Within DFT-LDA, Ni3Zr2Pb2O8 (space group I4/mmm, No. 139) is found to have a density of states within about 0.4 eV of the Fermi level of 0.294 states/eV per atom and a largest spin moment on one atom of 0.002 μB.

TiSiO4 (space group F-43m) was studied in rSCAN, where its calculated smallest direct gap equals 4.746 eV.